YAlO3 (space group R-3c), neutral Al vacancy, 40-atom cell, from the pure elements by TM (remark: doubtful: it includes the strain energy of another functional's geometry) => formation enthalpy 12.46 eV